Calculated properties

At the SCAN level, In-site Ge (Ge_In) (site 2 of 2) in In3Al2GaAs3Sb3 (Cm) (with 16.7% germanium) (remark: doubtful) shows an electronic density of states near the Fermi level (within about 0.4 eV) of 0.144 states/eV per atom.
At the AM05 level, a neutral Si monovacancy (V_Si) (site 2 of 6) in Sn2Si3 (R3m) (supercell size: 30 atoms) shows an electronic density of states near the Fermi level (within about 0.4 eV) of 0.206 states/eV per atom.
According to WC, CrCS (Pmn21) has an electronic density of states near the Fermi level (within about 0.4 eV) of 0.624 states/eV per atom.
According to PBE, C substituting for O (site 1 of 3) in BaAl5O9 (P63/mmc) (1 in 18) has an electronic density of states near the Fermi level (within about 0.4 eV) of 0.384 states/eV per atom.
At the PBEsol level, hcp Zn (P6_3/mmc) shows an electronic density of states near the Fermi level (within about 0.4 eV) of 0.207 states/eV per atom, a direction-averaged Drude plasma frequency of 9.260 eV, an intraband plasma energy for polarisation parallel to the basal plane of 8.616 eV, a Drude plasma energy ħω_p along the c axis of 10.43 eV, an orientation-averaged ρλ product of 9.140 10⁻¹⁶ Ω m² and a (ρλ)_ab of 10.19 10⁻¹⁶ Ω m². When it is measured, the plasma energy is 10.01 eV and the plasma energy is 10 eV.
According to r2SCAN+rVV10, neutral antisite Fe on the Ni sublattice (Fe_Ni) (next to 4 Fe, 4 Ni and 4 Zn) in Fe2Ni3Zn (Pmmm) (supercell size: 36 atoms) has an electronic density of states near the Fermi level (within about 0.4 eV) of 0.623 states/eV per atom, a spin polarisation of the electronic states near the Fermi level of -53.66 %, a net spin magnetic moment per cell of 45.35 Bohr magnetons and a maximum site-projected spin moment of 2.909 Bohr magnetons.
At the r2SCAN+rVV10 level, Si-site As (As_Si) in PdSi (P2_13) (1-in-16 replacement) shows an electronic density of states near the Fermi level (within about 0.4 eV) of 0.352 states/eV per atom.
According to r2SCAN, Cl substituting for O (next to 1 Ta and 2 W) in TaWO4 (Cmmm) (25% Cl) has an electronic density of states near the Fermi level (within about 0.4 eV) of 0.364 states/eV per atom.
According to PBE+D3(BJ), a neutral H interstitial defect (H_i) in W3MoS4Te4 (Pm) (supercell size: 24 atoms) has an electronic density of states near the Fermi level (within about 0.4 eV) of 0.306 states/eV per atom.
At the PBE level, a neutral H interstitial defect (H_i) in C11b WSi2 (supercell size: 27 atoms) shows an electronic density of states near the Fermi level (within about 0.4 eV) of 0.154 states/eV per atom.
According to PBE+D3(BJ), SnSiGe2 (Pmn2_1) has an electronic density of states near the Fermi level (within about 0.4 eV) of 0.050 states/eV per atom.
According to PBEsol, Ag-site Li (Li_Ag) in AgCu5Sn2 (Pmm2) (1-in-4 replacement) has an electronic density of states near the Fermi level (within about 0.4 eV) of 0.262 states/eV per atom.